Calculated properties

r2SCAN+SOC predicts that a neutral Mg vacancy (V_Mg) in Ti2Zr3Mg (P4/mmm) (24-site supercell, all Δμ = 0 relative to the elemental phases) (remark: doubtful: it includes the strain energy of another functional's geometry) has an energy of formation of 1.9 eV.

PBEsol predicts that a Bi dopant on a Ca site (Bi_Ca) in K2NiF4-type calcium orthosilicate (I4/mmm) (1 out of 18) has a total magnetic moment per cell of 1 μB and a maximum local spin moment of 0.160 μB.

rVV10 predicts that HfP2O6F2 (P-3m1) has a formation energy of -2.8 eV atom⁻¹.

LDA predicts that the (010) RhAsS surface (Pca21) (5.8 Å thick) has a CBM depth below vacuum of 4.9 eV.

MACE-MPA-0 (machine-learned potential) predicts that Pd3Pt3S11Cl (P1) (distant dopant pair) (remark: doubtful: it includes the strain energy of another functional's geometry) has a pair association energy (negative favors association) of -0.054 eV.

MS-B86bl gives a neutral Pd vacancy (V_Pd) in PdMg3 (P63cm) (24 atoms per supercell) an average DOS within approximately ±0.4 eV of the Fermi level of 0.419 states/eV per atom.

HSE06 gives YIr2P2 (P4/nmm) a calculated electronic band gap of 0.0 eV.

r2SCAN+D3(BJ) predicts that Lu4SiCCl4 (P2/m) has a mixing energy relative to Lu2CCl2 and Lu2SiCl2 in the R-3m structure of 60.90 meV atom⁻¹.

HSE06 gives a neutral P vacancy (V_P) (site 1 of 3) in Al7P3As3Sb (Imm2) (28 atoms per supercell) a calculated electronic gap between occupied and empty levels of 0.000 eV.

HSE12s gives Ir6Co2RhTi3 (P2/m) an average DOS within approximately ±0.4 eV of the Fermi level of 0.507 states/eV per atom.

PBEsol+D3(BJ) gives the (010) Cd2BaCs2Te4 surface (C2/m) (9.4 Å thick) an ionisation energy of 3.5 eV.

r2SCAN+D3(BJ) gives S substituting for O (site 2 of 3) in NO3Br (P212121) (8.33% S) a calculated maximum bandgap in the neighbourhood of the Fermi energy of 2.368 eV and a calculated electronic gap between occupied and empty levels of 2.368 eV.

BEEF-vdW gives a Co dopant on a Cu site (Co_Cu) in stannite-type copper zinc tin selenide (1 out of 8) (remark: doubtful: the moment doesn't fit the electron count, so bands are partly filled on this k-mesh) a total magnetic moment per cell of 2.446 μB and a maximum local spin moment of 2.063 μB.

PBEsol gives the (110) PdMoTiZr surface (F-43m) (6.8 Å thick) a work function of 4.4 eV.

HSE06 predicts that the (001) In2ZnSc surface (Cmcm) (5.0 Å thick) has a calculated electronic band gap of 0.0 eV.

HSE03 gives Mg5In (Amm2) an average DOS within approximately ±0.2 eV of the Fermi level of 0.396 states/eV per atom.

PBEsol gives a neutral Mn vacancy (V_Mn) in MnRb3H5 (I4/mcm) (36-site supercell, all Δμ = 0 relative to the elemental phases) (remark: not the ground state; doubtful: the cell, or its vacuum, may be too small for this result) an energy of formation of -0.4 eV.

HISS predicts that W2NbGe2Si4 (Fmm2) has an average DOS within approximately ±0.4 eV of the Fermi level of 0.173 states/eV per atom.

r2SCAN gives the (010) surface of La2NiSb (Pnma) (11.2 Å film) a work function of 3.1 eV.

r2SCAN+rVV10 gives a neutral Co-on-Ti antisite (Co_Ti) in Al2Co2Ir2MnTi (P-4m2) (32-site supercell, all Δμ = 0 relative to the elemental phases) (remark: doubtful: it includes the strain energy of another functional's geometry) an energy of formation of 2.3 eV.

PBEsol predicts that a Li dopant on a Cu site (Li_Cu) in AlCuPt2 (P4/mmm) (1 out of 8) has an a of 3.952 Å, a cell length c of 3.480 Å, an average bond length at the dopant site (12 nearest neighbors) of 2.682 Å and a ΔV/V (per-atom volumes) of -0.180 %.

PBEsol gives the (11-20) VTiZr2C4 surface (R3m) (4.7 Å thick) a surface energy of 3.4 J m-2.

HSEsol gives MnAu4Ag (P4/mmm) (remark: not the ground state) an average DOS within approximately ±0.2 eV of the Fermi level of 0.274 states/eV per atom, a near-E_F spin polarization of -9.73 % and a maximum local spin moment of 4.495 μB.

HSE06 predicts that a neutral Zn vacancy in CdZn2S3 (Imm2) (30-atom cell) (remark: doubtful: the moment doesn't fit the electron count, so bands are partly filled on this k-mesh) has a calculated maximum bandgap in the neighbourhood of the Fermi energy of 2.425 eV, a calculated electronic gap between occupied and empty levels of 0.000 eV, a total magnetic moment per cell of 1.751 μB and a maximum local spin moment of 0.348 μB.